crystal, symmetry, case, method, result
InNaO, "P4/mmm, #123", +2.4% biaxial strain in the (001) plane, r²SCAN, N(E) within ~0.2 eV of EF 0.205 states/eV per atom; Fermi velocity averaged over the Fermi surface 5.874 10⁵ m/s
LiPdIn2, "Fm-3m, #225", -, PET-OMat-S (machine-learned potential), longitudinal acoustic velocity (polycrystalline average) 3.569 km s⁻¹; transverse acoustic velocity vT in polycrystalline form 1.783 km s⁻¹; θD^el 226.6 K
SnWSe4, "P-6m2, #187", -, PBE+rVV10L, N(E) within ~0.2 eV of EF 0.312 states/eV per atom
Fe3RhN, "Pm-3m, #221", +0.8% biaxial strain in the (111) plane, r²SCAN, N(E) within ~0.2 eV of EF 0.643 states/eV per atom; spin polarisation near the Fermi level -78.29 %; largest atomic spin magnetic moment 2.923 μB